Relaxed structures from a DFT study of the reaction Al(CH3)2Cl* → Al(CH3)2* + Cl* on Al/Ir-terminated IrAl(110) precovered with 2.9 PF3 per nm²

They can include metastable forms and reference structures, such as a clean host or a free molecule. Learned potentials proposed many of the starting structures, and made any amorphous part.

A slab (Al32F9Ir32P3), relaxed in rev-vdW-DF2 with the first 32 atoms held:
76
Lattice="10.4141 0 0 -3.4714 9.8185 0 0 0 25" pbc="T T F"
Ir 0.868 1.227 6
Al 3.471 1.227 6
Ir 6.075 1.227 6
Al 8.678 1.227 6
Al 0 3.682 6
Ir 2.603 3.682 6
Al 5.207 3.682 6
Ir 7.81 3.682 6
Ir -0.868 6.136 6
Al 1.736 6.136 6
Ir 4.339 6.136 6
Al 6.943 6.136 6
Al -1.736 8.591 6
Ir 0.868 8.591 6
Al 3.471 8.591 6
Ir 6.075 8.591 6
Al 0 0 8.126
Ir 2.603 0 8.126
Al 5.207 0 8.126
Ir 7.81 0 8.126
Ir -0.868 2.455 8.126
Al 1.736 2.455 8.126
Ir 4.339 2.455 8.126
Al 6.943 2.455 8.126
Al -1.736 4.909 8.126
Ir 0.868 4.909 8.126
Al 3.471 4.909 8.126
Ir 6.075 4.909 8.126
Ir -2.603 7.364 8.126
Al 0 7.364 8.126
Ir 2.603 7.364 8.126
Al 5.207 7.364 8.126
Ir 0.864 1.23 10.196
Ir 6.12 1.192 10.232
Ir 2.556 3.712 10.232
Ir 7.764 3.714 10.232
Ir -0.82 6.106 10.232
Ir 4.385 6.103 10.232
Al -1.735 8.592 10.249
Ir 0.872 8.588 10.196
Ir 6.031 8.626 10.232
Al 3.472 1.228 10.25
Al 8.687 1.246 10.273
Al -0.014 3.67 10.274
Al 5.191 3.658 10.277
Al 1.751 6.151 10.273
Al 6.96 6.161 10.275
Al 3.465 8.574 10.274
Ir 4.316 2.421 12.267
Ir 9.541 2.464 12.279
Ir -2.577 7.401 12.263
Ir 2.615 7.362 12.279
Ir -0.868 9.817 12.271
Al 6.928 2.44 12.419
Al -1.743 4.928 12.417
Al 3.464 4.891 12.419
Al 5.229 7.362 12.417
Al 0.042 0.018 12.487
Al 1.738 2.405 12.482
Ir 0.867 4.912 12.503
Ir 6.074 4.907 12.504
Al 0.003 7.409 12.487
Al 1.689 9.803 12.482
Ir 4.343 9.817 12.503
P 6.026 4.838 14.674
P 0.817 4.865 14.672
P 4.313 9.752 14.672
F 6.578 3.563 15.43
F -0.576 4.858 15.422
F 4.64 4.925 15.431
F 4.773 8.437 15.421
F 6.426 0.134 15.452
F 8.651 0.955 15.501
F 1.462 3.652 15.453
F 6.79 5.925 15.515
F 1.49 6.024 15.499
